Simulation summary

transition-state theory on rev-vdW-DF2//r2SCAN+rVV10 run on HfO₂(-111) (monoclinic, hydroxylated, terminal OH 2.3/nm², bridging OH 2.3/nm²), reaction O-H* + Ru(EtCp)2 → O-Ru(EtCp)* + EtCpH (Ru(EtCp)2 = bis(ethylcyclopentadienyl)ruthenium) at a full inhibitor layer of (dimethylamino)trimethylsilane (bound by SiMe3(NMe2) + H* → SiC3H9* + C2H7N; 3.1 per nm²), 1.31 nm² supercell, gas pressure 10 Pa (remark: not checked against measurements; crowded by its periodic images; from a constrained structure, not a true saddle; with estimated vibrations) finished: log10 of the rate constant from the adsorbed state in s⁻¹ at 250 °C = -46.6